DFT results

1. barium indium gallium oxide Ba₂InGaO₅ [Imma]: DFT-r2SCAN density ρ 6.33 g/cc, energy relative to the most stable decomposition products -28 meV per atom, E_coh per atom 5.09 eV/atom
2. HoCu₄Pb intermetallic [F4̄3m]: DFT-r2SCAN volume 16 A^3/atom
3. gadolinium aluminum silicide GdAlSi [I4₁md]: DFT-PBE volume 21 A^3/atom
4. FeThN2 [P4/mmm]: DFT-r2SCAN magnetization M 0.7 Bohr magnetons per atom
5. CuZnP2O7 [C2]: DFT-r2SCAN largest local moment 0.72 Bohr magnetons, μ_0M_s 0.00 T, ferromagnetic stabilization energy relative to the lowest competing magnetic order -6 meV per magnetic atom
6. Cs₃In₈Pb intermetallic [I4̄m2]: DFT-r2SCAN ΔHf -0.2 eV/atom
7. TlClO₂ [P4̄2₁m]: r²SCAN+rVV10 magnetization M 0.0 Bohr magnetons per atom
8. PdPtAu [P4/nmm]: DFT-r2SCAN ΔHf 0.0 eV/atom
9. CdGeN2 [Pmc21]: HSEsol calculated electronic band gap 1.6 eV
10. Sc2Fe2Si2C [C2/m]: DFT-r2SCAN density ρ 4.72 g/cc, energy relative to the most stable decomposition products -11 meV per atom, E_coh per atom 5.49 eV/atom, density of states at the Fermi energy 0.48 per eV per atom
11. GdAl2 [P63/mmc]: DFT-PBE (remark: metallic, and in good metals electrons carry most of the heat) Debye velocity vD 3.48 km s⁻¹, longitudinal sound velocity along the fastest direction 5.26 km s⁻¹, min. single-crystal sound speed (all directions) 2.94 km s⁻¹, Zac (polycrystalline) 29.1 MRayl, Cahill's glass limit of the phonon thermal conductivity at 300 K 0.77 W/m·K
12. copper cobalt oxide Cu₃Co₃O₈ [Pmm2]: DFT-r2SCAN density ρ 6.15 g/cc, energy relative to the most stable decomposition products 41 meV per atom, E_coh per atom 4.49 eV/atom, density of states at the Fermi energy 0.31 per eV per atom
13. nickel iron fluoride NiFe₂F₈ [Immm]: DFT-PBE largest local moment 3.80 Bohr magnetons, μ_0M_s 0.00 T
14. YbMgAg [Pnma]: DFT-r2SCAN bulk modulus 48 GPa
15. nickel fluoride Ni₅F₁₂ [Cmmm]: r²SCAN+U (remark: the magnetic order is undecided) magnetization M 0.2 Bohr magnetons per atom
16. KAsF₆ (potassium hexafluoroarsenate) [R3̄m]: DFT-PBE density ρ 3.01 g/cc, energy relative to the most stable decomposition products -207 meV per atom, E_coh per atom 3.77 eV/atom
17. H₂PO₂Cl [P1]: r²SCAN+D4 density ρ 1.88 g/cc
18. Mg3GaN3 [P2/m]: DFT-r2SCAN volume 12 A^3/atom
19. Cs2IO4(O2) [Cmmm]: DFT-r2SCAN largest local moment 0.47 Bohr magnetons, μ_0M_s 0.10 T, magnitude of the spin polarization at the Fermi level 63 %, ferromagnetic stabilization energy relative to the lowest competing magnetic order 10 meV per magnetic atom
20. zirconium titanium aluminum silicide Zr₂TiAl₄Si₃ [Amm2]: DFT-PBE density ρ 4.21 g/cc, energy relative to the most stable decomposition products 22 meV per atom, E_coh per atom 5.05 eV/atom, density of states at the Fermi energy 0.38 per eV per atom
21. europium palladium hydride EuPdH₃ [Pm3̄m]: DFT-PBE magnetization M 1.4 Bohr magnetons per atom
22. cesium copper chloride CsCuCl₂ [P1]: r²SCAN+rVV10 volume 26 A^3/atom
23. rubidium copper vanadium sulfide RbCu₂VS₄ [Ama2]: DFT-PBE ΔHf -0.9 eV/atom
24. Li₄H(NH₂)₃ [P1]: DFT-HSE06 (remark: without LO-TO splitting) top zone-centre optical mode 3548 cm⁻¹
25. rubidium potassium oxide Rb₂K₄O₃ [C2/m]: DFT-r2SCAN density ρ 3.02 g/cc, energy relative to the most stable decomposition products 6 meV per atom, E_coh per atom 2.62 eV/atom
26. sodium cobalt hydride Na₃CoH₆ [Fm3̄m]: DFT-r2SCAN magnetization M 0.0 Bohr magnetons per atom
27. lanthanum yttrium oxide LaY₃O₆ [R3̄m]: DFT-r2SCAN ΔHf -3.4 eV/atom
28. Rb4CuO2I2 [Fmmm]: r²SCAN+rVV10 volume 32 A^3/atom
29. Hf2BN [Cmcm]: DFT-r2SCAN ΔHf -1.3 eV/atom
30. lithium copper cobalt oxide Li₂Cu₂Co₅O₁₀ [P3̄m1], compare: mixture: DFT-PBEsol V0 (PBEsol) 8.98 A^3/atom, E_form at the PBEsol level -1.200 eV/atom, PBEsol max. site moment 0.33 Bohr magnetons
31. CaMg2Cu3As3 [P4/nmm]: DFT-HSE06 ΔHf -0.6 eV/atom
32. Ba₂TiO₄ (barium orthotitanate) [Ama2]: DFT-r2SCAN ΔHf -3.2 eV/atom; vs experiment: Ba2TiO4 (monoclinic, P21/c): formation enthalpy -2233.4 kJ/mol (298 K)